Simulation summary

Q: What does SCAN give for AgCuAl (Imm2) (3 GPa)?
A: The electronic DOS in a window of about ±0.2 eV centered on the Fermi energy is 0.211 states/eV per atom and the average band velocity magnitude at E_F is 11.45 10⁵ m/s.

Q: What does SCAN give for L12 VPd3 (remark: not the ground state)?
A: The electronic DOS in a window of about ±0.2 eV centered on the Fermi energy is 0.772 states/eV per atom, the average band velocity magnitude at E_F is 3.062 10⁵ m/s, the spin polarisation near the Fermi level is 57.66 % and the largest atomic spin magnetic moment is 1.580 μ_B.

Q: What does PBE give for a 2D slab of NbSSe (uniaxial strain of +1.5% in the sheet plane, transverse to the shortest primitive vector)?
A: The electronic DOS in a window of about ±0.2 eV centered on the Fermi energy is 0.907 states/eV per atom, the E_strain is 2.081 meV/atom and the uniaxial stress (tension positive) is 1.278 N/m.

Q: What does PBEsol give for LiCaGa (P-6m2) (biaxially strained by -2.4% in the (0001) plane) (remark: doubtful)?
A: The electronic DOS in a window of about ±0.2 eV centered on the Fermi energy is 0.941 states/eV per atom and the E_strain is 6.924 meV/atom.